RPBE gives the Σ7 (321)[-111] symmetric tilt grain boundary in fcc Cu (elongated normal to the grain boundary at 0 K with transverse dimensions constrained, 50-site bicrystal of least width 4.4 Å, boundaries separated by 12 Å, 450 eV plane-wave cutoff, strain based on the clean bicrystal's length, positive values tensile) (remark: not fully relaxed) a normal stress under 15.75% tensile strain of 8.6 GPa, a normal stress under 16.5% tensile strain of 8.5 GPa, a normal stress under 18% tensile strain of 8.1 GPa, a normal stress under 21% tensile strain of 8.6 GPa and a normal stress under 24% tensile strain of 8.2 GPa.